DFT results

formula	space group	theory	remark	result
Ru4AlSi3	P4/mmm	r²SCAN	-	formation energy per atom -0.73 eV per atom
Ti$_3$O$_4$	Pnma	r2SCAN+U	-	largest atomic magnetic moment 0.70 Bohr magnetons; J$_s$ 0.00 T
(10$\bar{1}$1)-oriented BeGa$_2$ThN$_4$ surface	P3$_1$21	r²SCAN	may be polar	surface energy σ 1.65 J m⁻²
GaAlI$_4$	Pnna	r²SCAN	-	shear modulus of elasticity 3 GPa; elastic modulus (E) 7 GPa